Al3InP4 (No. 215), Ti atom occupying an Al lattice site, alloy with ordered site occupancies | G0W0 from r²SCAN + r²SCAN relaxation energies (remark: less sure for a partly filled d or f shell; the host's gap may be too narrow; not converged with the cell's size; not checked against measurements) | ε(0/1+) − Ev 1.37 eV
aqueous conversion of [Sb(H3SiO4)(OH)2] (trigonal pyramidal, singlet, ligand bound by 1 O, protonated at O ×3) to [Sb(H3SiO4)(OH)2(H2O)] (seesaw, singlet, ligand bound by 1 O, protonated at O ×3), balanced by liquid water; ligand, in any protonation state: silicate | r²SCAN-D4/SMD//B3LYP-D4 with no outer waters (remark: not checked against measurements) | standard free energy change ΔG° at 25 °C 8.3 kJ/mol
NTa2 (No. 162), bound Br–vacancy pair, with the vacancy on the N site,, energetically preferred N site, Br adjacent to 6 Ta and 3 N, includes forming the vacancy, Br2 gas as the bromine source, removed atom going to pure nitrogen | PBEsol on rescaled r²SCAN geometries (remark: not checked against measurements) | E_sol (no ZPE) 8.37 eV | zero-point-corrected dissolution energy (zero-point term from r²SCAN) 8.41 eV
RhCl(PF3)2* + BH2* → Rh(PF3)2* + BH2Cl* on Rh(100) | r²SCAN+rVV10//rev-vdW-DF2 (remark: the same calculation in rev-vdW-DF2 missed its lab check; a bond is so stretched that an adsorbate may be little more than its pieces; only an estimate, as no saddle converged; further bonds break past the saddle; the top lies below the separated reactants or products) | transition-state energy relative to the separately adsorbed reactants 0.80 eV
C on O's site with added H near the interface of amorphous SiO2 on amorphous InGaZnO4 (model 2), 3.4 Å into the amorphous InGaZnO4 from interface 2 | TASK (remark: one site in one model; a metastable level in HSE06; the glass itself may hold the carrier; includes a wider rearrangement of the stack; the same calculation in HSE06 missed its lab check) | trap energy ET − EV for the +3/+2 transition, with respect to the a-InGaZnO4 valence band 1.57 eV
zincblende GeSi, Tc atom occupying a Si lattice site, an ordered alloy, charge 0, spin 1/2, about D2d symmetry, nucleus: Ge with 4 Si at 2.40 to 2.41 Å, 6.06 Å from the atom with the most spin, mean of 8 alike | r²SCAN on HSE06 geometries | ∫(ρ↑ − ρ↓) dV over the atom's Voronoi cell -0.002 electrons
carbon on the oxygen site near the interface of a-HfO2 on a-InGaZn4O7, d_int = 6.2 Å (in a-InGaZn4O7, from interface #1) | TASK (remark: one site in one model; a metastable level in HSE06; the glass itself may hold the carrier; includes a wider rearrangement of the stack; an unsure charge correction; the same calculation in HSE06 missed its lab check) | trap energy ET − EV for the +5/+4 transition, with respect to the a-InGaZn4O7 valence band 0.40 eV
aqueous oxidation of the Si-H bond of Si(OH)-H on an edge of a ten-atom cage cut from silicon and capped with H, as on a (100) face (a cluster model of silicon) by peracetic acid with HF, multi-step oxidation pathway, 3 extra explicit waters, 1 mol L⁻¹ pre-associated etchant | ωB97M-V/SMD//B3LYP-D4 (remark: this method missed its lab check) | activation free energy at 25 °C (largest rise from the reactants or any earlier minimum) 100.2 kJ/mol | log10 of the Eyring rate constant per bond (s⁻¹) at 25 °C and 1 M preassociated etchant -4.8
HfO2:S in the polar Pca21 orthorhombic phase, 3.12% anion-site substitution, fully relaxed Hf32O62S2 supercell | DFT (r2SCAN) (remark: not checked against measurements) | calculated band gap (counting any defect levels) 3.31 eV
(10-10) surface of AlN with one OH group bonded to each outermost aluminum and one hydrogen atom to each outermost nitrogen, gain peak (mostly the umbrella of CH3 bonded to Si) in the infrared difference spectrum (after less before, reacting groups only, field normal to the surface, 20 cm-1 line width) of the step O-H* + SiMe3(NMe2) → O-SiMe3* + HNMe2, cell covering 0.9 square nanometres | r²SCAN+rVV10 (remark: not checked against measurements; the product may have lower forms) | integrated absorption intensity A gained per cell, as for one IR line of equal height 20 km/mol
S diffusion along the coincidence interface of Ir(111) with N-terminated wurtzite AlN(000-1), domain-matched at 4:3 surface unit cells, 30° twist, AlN carrying strains of 1% and 1% | RPBE (remark: the same calculation in r2SCAN missed its lab check; an idealized interface) | S interstitial/interstitialcy migration energy, [-101] direction 1.35 eV | S interstitial/interstitialcy migration energy, [1-21] direction 1.35 eV
adsorbate-free GaAs(111)A in its (2×2) phase, neutral S atom on As's site, cell cross-section 1.66 nm² parallel to the surface | HSE06-D3(BJ)//r²SCAN+rVV10 (remark: r2SCAN+rVV10 missed its lab check; its electronic state is in doubt; may include the trapping of the dopant's carrier) | segregation energy to the 4th atomic layer from the 6th (negative = energetically favored) -0.14 eV
C2* → 2 C* on the Al/Co-terminated CoAl(110) surface | harmonic transition-state theory on r²SCAN+rVV10//rev-vdW-DF2 (remark: the same calculation in rev-vdW-DF2 missed its lab check on barriers; the saddle has no imaginary mode on a rigid slab; the surface itself rearranges; the slab's lower magnetic state isn't used) | log10 of the site-normalized backward rate constant in s⁻¹ at unit coverages, 300 °C -3.5
SZn (No. 216), S-site P at a perfect (undissociated) screw dislocation, Burgers vector 1/2⟨110⟩, line along ⟨110⟩, core structure: shuffle set, in the middle of a six-membered ring, one defect per 15.2 Å of line | DFT (r2SCAN) | shortest bond length of P at the dislocation core in the -1 charge state 2.23 angstrom | Loewdin partial charge of the phosphorus atom at the dislocation core, for overall defect charge -1 -1.46 e | core-centre distance of the minimum-energy site, charge -1 4.6 angstrom | Voronoi excess volume, before segregation, of its most favourable core site at charge -1 0.6 %
Co(CO)3(NO)* → Co(CO)2(NO)* + CO* on I-precovered (4.3 nm⁻²) Co/Si-terminated CoSi(100), 1.17 nm² of surface per periodic cell | harmonic transition-state theory on r²SCAN+rVV10//rev-vdW-DF2 (remark: the same calculation in rev-vdW-DF2 missed its lab check on clean surfaces' barriers; the surface itself rearranges; an adsorbed state may be short-lived; the barrier may be far too high, as the top wasn't joined to the reactant; no saddle, as the path falls straight to the products; the slab's lower magnetic state isn't used; may be too fast, as any rise to the separated fragments isn't counted) | log10 of the forward rate constant in s⁻¹ at 200 °C 4.3 | log10 of the forward rate constant in s⁻¹ at 300 °C 5.7 | log10 of the forward rate constant in s⁻¹ at 400 °C 6.7
cluster of 5 Mg atoms on Pt(111), minimum-energy configuration found, non-reacted with the surface | RPBE (remark: the same calculation in r2SCAN+rVV10 missed its lab check) | binding energy per atom relative to isolated adatoms (positive = bound) -0.24 eV | detachment energy of one atom to an isolated adatom -0.37 eV | energy per atom relative to the bulk metal -1.09 eV | per-atom atomisation energy of the adsorbed cluster into gas-phase atoms, leaving the clean slab 2.42 eV | dissociation energy into adsorbed 3-atom and 2-atom clusters -0.54 eV
clean (10-10) face of GaN, reaction Mg(C5H5)2(g) → MgC5H5* + C5H5* (dissociative adsorption; MgC5H5 goes to the N atom and C5H5 to the Ga atom) at two top atoms that face each other across a trough (bare Ga and bare N), cell cross-section 1.32 nm² parallel to the surface | r²SCAN+rVV10 | d_Mg-N (new bond, final state) 2.05 angstrom | d_C-Ga (new bond, final state) 2.26 angstrom
(0001) surface of α-quartz SiO2 at 9.7 F nm⁻², after substitution of 2.8 O nm⁻² by 2 F apiece, reaction O(surface) + 2 HF(g) → 2 F(surface) + H2O(g), simulation cell with a 1.44 nm² cross-section parallel to the surface | HSE06//r²SCAN+rVV10 (remark: not checked against measurements) | mean ΔE_rxn from zero up to this coverage -0.68 eV | average reaction energy from 2.1 per nm² to this coverage -0.73 eV
Al2Pt (No. 225), Nb diffusion by exchange with a vacancy, substituting for Al, as a complex with a vacant Al site | optB86b-vdW on r²SCAN geometries (remark: the same calculation in r2SCAN missed its lab check) | diffusion activation energy at constant vacancy concentration 1.04 eV
amorphous oxide with a metal composition of In:Ga:Zn = 1:3:2, O atom (neighbours Ga at 1.85 Å (which has 4 O), Zn at 1.93 Å (4 O), In at 2.12 Å (4 O); 2.63 Å from the defect) at an O vacancy (charge +2; the missing O was bonded to 2 Ga; nearest metals Ga at 1.6 Å, Ga at 2.7 Å, Zn at 2.8 Å, Ga at 3.1 Å and In at 3.5 Å), spectral broadening 1 eV, measured ZnO peak used as the energy calibration standard | LAK with a full core hole on r²SCAN geometries (remark: such values missed their lab check; a learned potential made the glass; includes a lasting rearrangement of the glass) | photon energy at which the O K-edge absorption cross section first reaches 0.25 Mb 531.77 eV | O K-edge XAS intensity-weighted average energy (IWAE, 528–548 eV) 538.35 eV | position of the 1st of 3 absorption peaks at the O K edge 533.3 eV | O K-edge absorption peak energy (2nd of 3 peaks) 536.4 eV | O K-edge XAS peak energy E_peak (3rd of 3) 542.1 eV
AsGa, complex formed by a vacancy on the Ga sublattice and a Si atom occupying an As lattice site, overall spin moment 1 μB when the defect charge is -1, 0 μB when it is -2 | DFT (r2SCAN) (remark: one charge is never the lowest (negative U); depends on the cell's size) | configuration coordinate displacement ΔQ for the -1/-2 transition 1.69 amu^½ Å | largest single-atom relaxation between charge states -1 and -2 0.07 angstrom
h-BN (No. 194), complex formed by a vacancy on the N sublattice and a C atom occupying a B lattice site, at the measured lattice, charge 0, atom: B with 2 N at 1.46 to 1.53 Å and 1 B at 1.99 Å, 1.3 Å from the defect | DFT (r2SCAN) (remark: the vacancy's electrons may be shared out unevenly) | ground-state Bader charge of B 1.47 e | Δq_Bader(B) relative to the pristine bulk -0.75 e
amorphous oxide with a metal composition of In:Ga:Zn = 3:1:2, O atom (bonded to 2 In and 1 Ga; 3.26 Å from the defect) at an O vacancy holding one H (charge -1; as H on metal; the missing O was bonded to 1 In and 2 Zn; nearest metals Zn at 1.8 Å, Zn at 2.0 Å, In at 2.1 Å, In at 3.3 Å and Ga at 3.4 Å) | DFT (r2SCAN) (remark: such values missed their lab check; a learned potential made the glass; it may ionize in a larger cell; metals trap two of the electrons, and in HSE06 such forms are almost never as stable as charge +1) | ¹⁷O quadrupole coupling constant (C_Q) 4.83 MHz | EFG asymmetry parameter η 0.18
gas-phase dissociative ionization e⁻ + RhCp(PH3) → Rh(PH3)⁺ + Cp + 2 e⁻ | CCSD(T)//ωB97X-D3(BJ) (remark: not checked against measurements; a large triples correction; a ground state's spin is unsure) | thermochemical threshold at 0 K 10.04 eV
H grain-boundary diffusion in fcc Ag along the Σ5 (210)[001] symmetric tilt boundary | DFT (r2SCAN) (remark: this method missed its lab check) | segregation energy referenced to the solute's lowest-energy site in bulk Ag (negative values favor segregation) -0.18 eV
unmodified tantalum (110), ordered monolayer of the carboxylic acid C12H25NO2 (R-COOH → RCOO* + ½ H2, R = 11-aminoundecyl), molecular coverage 3.72 nm⁻², 2 per periodic cell | rev-vdW-DF2 (remark: not checked against measurements) | bare-surface work function Φ0 5.06 eV
Ag substituting for Cu at the Σ5 (310)[001] symmetric tilt grain boundary in fcc Cu, one Ag atom per 0.20 nm² of boundary, pulled along its normal at 0 K with the lateral lattice held, 40-site bicrystal 3.6 Å across at its narrowest with boundaries 12 Å apart | RPBE (remark: not checked against measurements; usually a few % past an instability) | ideal strength in tension, taken as the highest normal stress 12.6 GPa
tetragonal O3SrTi, Tc atom occupying a Ti lattice site, charge 0, spin 3/2, about C1 symmetry, nucleus: Tc with 6 O at 1.97 to 2.00 Å, part of the defect and with the most spin | PBEsol on HSE06 geometries (remark: transition-metal guests' couplings missed their lab check; some of the distortion may be the host's own; the orbital term is left out, and may be large) | ⁹⁹Tc Fermi-contact hyperfine constant -201 MHz | ⁹⁹Tc dipolar hyperfine constant b (A∥ = a + 2b) 0.70 MHz
anatase TiO2 with 2 Mg for Ti and 4 Sb for Ti in 12 formula units, lowest arrangement found, stress-free, space group P-1 | DFT (PBEsol) (remark: not checked against measurements) | wavenumber of the lowest-lying optic mode at the Brillouin-zone centre (36-atom cell, no LO–TO splitting) 97 cm^-1 | highest optic-mode wavenumber at the Brillouin-zone centre (cell of 36 atoms, LO–TO splitting omitted) 822 cm^-1
cubic O3Y2 (No. 206), complex formed by a vacancy on the Y sublattice and a N atom occupying an O lattice site, charge +1, spin 1/2, on the Y site with 6 O at a mean 2.28 Å, about C1 symmetry, nucleus: O with 4 Y at 2.27 to 2.33 Å, 3.84 Å from the atom with the most spin, mean of 2 alike | DD-PBE0 on HSE06 geometries | isotropic ¹⁷O hyperfine constant A_iso -1.72 MHz | uniaxial hyperfine constant b of the oxygen-17 nucleus (A∥ = a + 2b) -1.04 MHz | ¹⁷O quadrupole coupling constant -0.83 MHz | ∫(ρ↑ − ρ↓) dV over the atom's Voronoi cell 0.006 electrons
HF2⁻-mediated Si–N bond breaking in the Si(OH)3-NH2 cluster model of silicon nitride in water, 1 more explicit water molecule(s), etchant 1 M, non-lowest associative channel | ωB97M-V/SMD//B3LYP-D4 (remark: this method missed its lab check; with so few waters the barrier may be far off; ωB97M-V's Si-N barriers are far below those from measured etch rates) | activation free energy at 25 °C (largest rise from the reactants or any earlier minimum) 49.4 kJ/mol
the reaction AlI3* → AlI2* + I* on Al/Ni-terminated NiAl(110) precovered with 1.2 iPr-dad per nm², 1.64 nm² cell, iPr-dad: 1,4-diisopropyl-1,4-diazabutadiene | rev-vdW-DF2 (remark: an earlier saddle may be higher) | r(Al···I) of the scissile bond in the transition structure 4.30 angstrom | imaginary frequency of the transition state (magnitude, rigid slab) 15 cm^-1 | net adsorbate charge at the transition state from Bader analysis -0.17 e | ΔE_ZPE‡ for the forward reaction 0.00 eV